LDA run on rhombohedral SrIrZnGa intermetallic (space group R3m, #160) finished: density of states within about 0.2 eV of the Fermi level = 0.573 states/eV per atom, mean Fermi velocity = 4.304 10⁵ m/s
PBEsol run on rhombohedral B3AlPSb3 (space group R3m, #160) finished: density of states within about 0.2 eV of the Fermi level = 0.252 states/eV per atom
r2SCAN run on Ag (space group Fm-3m), +0.75% biaxial strain in the (110) plane finished: density of states within about 0.2 eV of the Fermi level = 0.259 states/eV per atom, mean Fermi velocity = 14.70 10⁵ m/s, Drude plasma energy (mean over directions) = 9.310 eV, resistivity times mean free path, ρλ (mean over directions) = 8.555 10⁻¹⁶ Ω m², energy relative to the unstrained cell = 0.731 meV/atom, mean in-plane stress, positive in tension = 1.081 GPa; vs measured: unstrained Ag (Fm-3m): plasma energy 8.88 eV (Drude fit to reflectance)
PBEsol run on NbC (space group Cmcm), on the lattice of NbB finished: density of states within about 0.2 eV of the Fermi level = 0.559 states/eV per atom, mean Fermi velocity = 5.720 10⁵ m/s
SCAN run on L11 PtCu (space group R-3m, #166), +4.5% equibiaxial strain in (11-20) finished: density of states within about 0.2 eV of the Fermi level = 0.434 states/eV per atom, mean Fermi velocity = 7.611 10⁵ m/s
HSE06 run on orthorhombic Ti4SiCN2 (space group Pmm2, #25) finished: density of states within about 0.2 eV of the Fermi level = 0.247 states/eV per atom
HSE06 run on ZrAuAl2 (space group P4/mmm) finished: density of states within about 0.2 eV of the Fermi level = 0.326 states/eV per atom, mean Fermi velocity = 7.129 10⁵ m/s, shear modulus (Hill average) = 68.13 GPa, Young's modulus (Hill average) = 173.0 GPa, elastic constant C11 = 203.5 GPa, elastic constant C12 = 94.45 GPa
PBEsol run on SrCu2Ga3 (space group P6/mmm) finished: density of states within about 0.2 eV of the Fermi level = 0.282 states/eV per atom, shear modulus (Hill average) = 50.57 GPa, Young's modulus (Hill average) = 125.4 GPa, elastic constant C11 = 131.6 GPa, elastic constant C12 = 46.88 GPa, elastic constant C13 = 49.27 GPa
optPBE-vdW run on orthorhombic calcium gold silicide CaAuSi (space group Pmma, #51) (remark: doubtful) finished: density of states within about 0.2 eV of the Fermi level = 0.302 states/eV per atom
HSE06 run on tetragonal magnesium gold zinc selenide MgAuZn2Se4 (space group I-42m, #121), +2.4% equibiaxial strain in (001) finished: density of states within about 0.2 eV of the Fermi level = 0.605 states/eV per atom, energy relative to the unstrained cell = 4.287 meV/atom, mean in-plane stress, positive in tension = 1.075 GPa
PBEsol+SOC run on cubic TiZn6Rh intermetallic (space group Fm-3m, #225) (remark: doubtful) finished: density of states within about 0.2 eV of the Fermi level = 0.698 states/eV per atom
HSE06 run on HfPt2Ag (space group P4/mmm) finished: density of states within about 0.2 eV of the Fermi level = 0.214 states/eV per atom, mean Fermi velocity = 8.919 10⁵ m/s
r2SCAN run on tetragonal rhodium copper germanide Rh2CuGe (space group P4/mmm, #123) finished: density of states within about 0.2 eV of the Fermi level = 0.628 states/eV per atom, mean Fermi velocity = 2.931 10⁵ m/s
rSCAN run on cubic SrPd4In intermetallic (space group F-43m, #216) finished: density of states within about 0.2 eV of the Fermi level = 0.415 states/eV per atom
PBEsol run on tetragonal Hf5Cr intermetallic (space group P4/mmm, #123) finished: density of states within about 0.2 eV of the Fermi level = 1.409 states/eV per atom, spin polarisation near the Fermi level = -12.86 %, shear modulus (Hill average) = 43.19 GPa, Young's modulus (Hill average) = 115.3 GPa, elastic constant C11 = 189.2 GPa, elastic constant C12 = 76.96 GPa
LDA run on Ti2TaNbN4 (space group I4/mmm) finished: density of states within about 0.2 eV of the Fermi level = 0.434 states/eV per atom
PBEsol run on rhombohedral Mg2Pd3Sn2 intermetallic (space group R3m, #160) finished: density of states within about 0.2 eV of the Fermi level = 0.380 states/eV per atom, shear modulus (Hill average) = 34.98 GPa, Young's modulus (Hill average) = 94.45 GPa, elastic constant C11 = 163.9 GPa, elastic constant C12 = 92.93 GPa, elastic constant C13 = 65.59 GPa
LDA run on tetragonal Cd2OTe (space group I-42d, #122), biaxially strained by +3% in the (001) plane, cell otherwise fixed finished: density of states within about 0.2 eV of the Fermi level = 0.167 states/eV per atom
HSE06 run on orthorhombic YPt2Au3 intermetallic (space group Imm2, #44) finished: density of states within about 0.2 eV of the Fermi level = 0.205 states/eV per atom
PBEsol run on trigonal rubidium lithium zinc fluoride RbLiZnF6 (space group P312, #149), uniaxial strain ∥ [0001]: +1.5% (remark: doubtful: the average over energy may be far from the value at the Fermi level itself, and can even change the other way) finished: density of states within about 0.2 eV of the Fermi level = 1.233 states/eV per atom
r2SCAN run on hexagonal Ti3Zn intermetallic (space group P63/mmc, #194) finished: density of states within about 0.2 eV of the Fermi level = 1.349 states/eV per atom
PBEsol run on tetragonal gold indium antimonide Au3InSb2 (space group I4/mmm, #139) finished: density of states within about 0.2 eV of the Fermi level = 0.426 states/eV per atom
TM run on rhombohedral Pb2GeSi2 (space group R-3m, #166) finished: density of states within about 0.2 eV of the Fermi level = 0.301 states/eV per atom
r2SCAN run on orthorhombic Ba6PtAg intermetallic (space group Amm2, #38) finished: density of states within about 0.2 eV of the Fermi level = 1.033 states/eV per atom